Calculated properties

We ran r2SCAN+rVV10 on Sc2AsTe (#166) and found that its median-to-maximum ratio of the plasma frequencies along the three principal axes is 1, its flat-surface solar absorptance is 61 %, its light transmittance τ_v of a layer of thickness 10 nm under daylight illumination is 46 %, its negative of the ratio of the real to the imaginary part of the permittivity at 1064 nm is 0.00, its R at 1064 nm is 30 % and its reflectance contrast between polarisations at 1064 nm is 18 points.
We ran r2SCAN on Ti2ZnO (#63) and found that its median-to-maximum ratio of the plasma frequencies along the three principal axes is 0.98, its flat-surface solar absorptance is 42 %, its light transmittance τ_v of a layer of thickness 10 nm under daylight illumination is 20 %, its negative of the ratio of the real to the imaginary part of the permittivity at 633 nm is 0.00, its R at 633 nm is 53 % and its reflectance contrast between polarisations at 633 nm is 8 points.
We ran r2SCAN on Zr3GeO (#63) and found that its median-to-maximum ratio of the plasma frequencies along the three principal axes is 0.89, its flat-surface solar absorptance is 45 %, its light transmittance τ_v of a layer of thickness 10 nm under daylight illumination is 24 %, its negative of the ratio of the real to the imaginary part of the permittivity at 633 nm is 0.00, its R at 633 nm is 50 % and its reflectance contrast between polarisations at 633 nm is 7 points.
We ran r2SCAN on HfPd (#63) and found that its median-to-maximum ratio of the plasma frequencies along the three principal axes is 0.89, its flat-surface solar absorptance is 42 %, its light transmittance τ_v of a layer of thickness 10 nm under daylight illumination is 29 %, its negative of the ratio of the real to the imaginary part of the permittivity at 633 nm is 0.17, its R at 633 nm is 54 % and its reflectance contrast between polarisations at 633 nm is 13 points.
We ran r2SCAN on Hf6Sn2O (#128) and found that its median-to-maximum ratio of the plasma frequencies along the three principal axes is 0.93, its flat-surface solar absorptance is 42 %, its light transmittance τ_v of a layer of thickness 200 nm under daylight illumination is 0.00 %, its negative of the ratio of the real to the imaginary part of the permittivity at 555 nm is 0.10, its R at 555 nm is 51 % and its reflectance contrast between polarisations at 555 nm is 2 points.
We ran r2SCAN+rVV10 on AgCuSnTe3 (P21/m) and found that its median-to-maximum ratio of the plasma frequencies along the three principal axes is 0.96, its flat-surface solar absorptance is 44 %, its light transmittance τ_v of a layer of thickness 10 nm under daylight illumination is 33 %, its negative of the ratio of the real to the imaginary part of the permittivity at 633 nm is 0.00, its R at 633 nm is 46 % and its reflectance contrast between polarisations at 633 nm is 13 points.
When Sc3Rh2Ga9 (#71) is calculated with r2SCAN, the median-to-maximum ratio of the plasma frequencies along the three principal axes is 0.83, the flat-surface solar absorptance is 44 %, the light transmittance τ_v of a layer of thickness 10 nm under daylight illumination is 17 %, the negative of the ratio of the real to the imaginary part of the permittivity at 633 nm is 0.00, the R at 633 nm is 56 % and the reflectance contrast between polarisations at 633 nm is 5 points.
We ran r2SCAN on CaLaGe3 (#63) and found that its median-to-maximum ratio of the plasma frequencies along the three principal axes is 0.68, its flat-surface solar absorptance is 48 %, its light transmittance τ_v of a layer of thickness 200 nm under daylight illumination is 0.00 %, its negative of the ratio of the real to the imaginary part of the permittivity at 555 nm is 0.00, its R at 555 nm is 43 % and its reflectance contrast between polarisations at 555 nm is 25 points.
We ran r2SCAN on CuTa2Te4 (#6) and found that its median-to-maximum ratio of the plasma frequencies along the three principal axes is 0.58, its flat-surface solar absorptance is 60 %, its negative of the ratio of the real to the imaginary part of the permittivity at 1550 nm is 0.00, its R at 1550 nm is 46 % and its reflectance contrast between polarisations at 1550 nm is 27 points.
When Hf2Sb3Te (#8) is calculated with r2SCAN+rVV10, the median-to-maximum ratio of the plasma frequencies along the three principal axes is 0.89, the flat-surface solar absorptance is 53 %, the light transmittance τ_v of a layer of thickness 10 nm under daylight illumination is 22 %, the negative of the ratio of the real to the imaginary part of the permittivity at 633 nm is 0.00, the R at 633 nm is 45 % and the reflectance contrast between polarisations at 633 nm is 6 points.
When Ba2ZnSi3 (#69) is calculated with r2SCAN, the median-to-maximum ratio of the plasma frequencies along the three principal axes is 0.92, the flat-surface solar absorptance is 60 %, the light transmittance τ_v of a layer of thickness 10 nm under daylight illumination is 36 %, the negative of the ratio of the real to the imaginary part of the permittivity at 633 nm is 0.00, the R at 633 nm is 32 % and the reflectance contrast between polarisations at 633 nm is 16 points.
When AgSbTe2 (R-3m) is calculated with r2SCAN, the median-to-maximum ratio of the plasma frequencies along the three principal axes is 0.98, the flat-surface solar absorptance is 33 %, the light transmittance τ_v of a layer of thickness 10 nm under daylight illumination is 5 %, the negative of the ratio of the real to the imaginary part of the permittivity at 633 nm is 0.00, the R at 633 nm is 71 % and the reflectance contrast between polarisations at 633 nm is 5 points.
When V6Cr5Al (Immm) is calculated with r2SCAN, the median-to-maximum ratio of the plasma frequencies along the three principal axes is 0.82, the flat-surface solar absorptance is 42 %, the light transmittance τ_v of a layer of thickness 200 nm under daylight illumination is 0.00 %, the negative of the ratio of the real to the imaginary part of the permittivity at 555 nm is 0.00, the R at 555 nm is 55 % and the reflectance contrast between polarisations at 555 nm is 2 points.
When Ni8P3 (#167) is calculated with r2SCAN+rVV10, the median-to-maximum ratio of the plasma frequencies along the three principal axes is 1, the flat-surface solar absorptance is 41 %, the light transmittance τ_v of a layer of thickness 10 nm under daylight illumination is 25 %, the negative of the ratio of the real to the imaginary part of the permittivity at 633 nm is 0.22, the R at 633 nm is 60 % and the reflectance contrast between polarisations at 633 nm is 4 points.
We ran r2SCAN on TaAu3 (#123) and found that its median-to-maximum ratio of the plasma frequencies along the three principal axes is 1, its flat-surface solar absorptance is 34 %, its light transmittance τ_v of a layer of thickness 10 nm under daylight illumination is 31 %, its negative of the ratio of the real to the imaginary part of the permittivity at 633 nm is 0.57, its R at 633 nm is 63 % and its reflectance contrast between polarisations at 633 nm is 9 points.
We ran r2SCAN on ScTcSn4 (#140) and found that its median-to-maximum ratio of the plasma frequencies along the three principal axes is 0.63, its flat-surface solar absorptance is 45 %, its light transmittance τ_v of a layer of thickness 200 nm under daylight illumination is 0.00 %, its negative of the ratio of the real to the imaginary part of the permittivity at 555 nm is 0.00, its R at 555 nm is 57 % and its reflectance contrast between polarisations at 555 nm is 7 points.